First-principles data

hexagonal Ga2RuY6 (P-62m) by SevenNet-l3i5 (machine-learned potential) => bulk modulus 64 GPa
monoclinic Ag6Co3Cu6Ru (Pm) by MACE-MPA-0 (machine-learned potential) => bulk modulus 119 GPa
cubic Co4Hf3Ir4Sc4Zr (P-43m) by PET-OMat-S (machine-learned potential) => bulk modulus 153 GPa
tetragonal MoTa4 (I4/m) by DFT (PBEsol) => bulk modulus 219 GPa
NaCl-type mercury polonide by PET-MAD-S 1.6 (machine-learned potential) => bulk modulus 44 GPa
triclinic AuN2Se (P-1) by r²SCAN+D3(BJ) => bulk modulus 11 GPa
monoclinic In2Lu3N10Sc4Y (C2) by MACE-MPA-0 (machine-learned potential) => bulk modulus 183 GPa
tetragonal Cu2MoPt3 (P4/mmm) by DFT (PBEsol) => bulk modulus 244 GPa
Li2SrO2 (P-3m1) by rigid-ion Morse (force field) => bulk modulus 87 GPa
tetragonal AgFRaS (P4/nmm) by PET-MAD-S 1.6 (machine-learned potential) => bulk modulus 49 GPa
PbCdI4 (C2/m) by rVV10 => bulk modulus 18 GPa
hexagonal lithium borocarbide (P-6m2) by PET-OMAD-S (machine-learned potential) => bulk modulus 149 GPa
orthorhombic InO7ScSi2 (Imma) by DFT (PBEsol) => bulk modulus 252 GPa
tetragonal Al2Ir4MgZn (I4/mmm) by DFT (PBEsol) => bulk modulus 225 GPa
monoclinic Ag2Pd3Sn (P2/m) by PET-OMat-S (machine-learned potential) => bulk modulus 121 GPa
tetragonal AuLaO (P4/nmm) by MACE-MPA-0+D3(BJ) (machine-learned potential) => bulk modulus 102 GPa
orthorhombic GaOSc2Y (Cmcm) by r2SCAN meta-GGA => bulk modulus 94 GPa
L12 AgCu3 (Pm-3m) by EAM (force field) => bulk modulus 146 GPa
Sc6Bi2SbSe3 (C2/m) by r2SCAN meta-GGA => bulk modulus 74 GPa
tetragonal CaSr8 (I4/mmm) by PET-OMat-S (machine-learned potential) => bulk modulus 12 GPa
orthorhombic Mo3Ni4Ru6Ta3 (Fmm2) by MACE-MPA-0 (machine-learned potential) => bulk modulus 246 GPa
tetragonal In3LaSc2 (P4/mmm) by MACE-MPA-0 (machine-learned potential) => bulk modulus 58 GPa
RhZnSb (F-43m) by PET-OMat-S (machine-learned potential) => bulk modulus 110 GPa
cubic H4KNa3 (Pm-3m) by r²SCAN+D3(BJ) => bulk modulus 22 GPa